First-principles data

tetragonal Sn1 V2 in I4/mmm, no. 139 (-1% biaxial strain in the (100) plane) was studied in HSE06, where its calculated band gap equals 0.00 eV.

Within MACE-MPA-0 (machine-learned potential), hexagonal C1 Mg1 Zr2 in P63/mmc, no. 194 is found to have a formation energy of -0.49 eV/atom.

rhombohedral Ba1 Cu1 Pt1 Zn1 in R3m, no. 160 was studied in PBEsol+SOC (remark: doubtful: it includes the strain energy of another functional's geometry), where its formation energy equals -0.41 eV/atom.

Within HSE06, rhombohedral Cd2 O7 Zn5 in R3m, no. 160 is found to have a calculated smallest direct gap of 1.335 eV.

trigonal Nb1 S3 Se1 Ta1 in P3m1, no. 156 was studied in rVV10, where its bulk modulus equals 47 GPa.

Within BEEF-vdW, hexagonal In1 Rb1 S4 Y2 in P-6m2, no. 187 is found to have a formation energy of -1.75 eV/atom.

tetragonal Ni1 Rh2 Sc1 in P4/mmm, no. 123 (on the lattice of ScRh2Pt) was studied in LDA, where its magnetic moment equals 0.00 μB/atom.

monoclinic Ba1 Cd2 O5 Sr2 in C2/m, no. 12 was studied in PBEsol, where its calculated smallest direct gap equals 1.838 eV.

Within LDA, monoclinic Br2 Cl1 I3 K2 Zr1 in Cm, no. 8 is found to have a calculated band gap of 1.72 eV.

monoclinic Hf1 Ir6 Sc4 Ti1 in C2/m, no. 12 was studied in PBEsol, where its lowest optical phonon at the zone centre (negative if imaginary) equals 64.96 cm⁻¹.

Within r2SCAN, hexagonal Pd5 Ru1 in P-62m, no. 189 (+3% uniaxial strain along [11-20]) is found to have a density of states within about 0.2 eV of the Fermi level of 1.847 states/eV per atom, an energy relative to the unstrained cell of 6.820 meV/atom and a uniaxial stress, positive in tension of 4.733 GPa.

IrPt2Sn in P4/mmm was studied in PBEsol+SOC, where its density of states within about 0.2 eV of the Fermi level equals 0.582 states/eV per atom.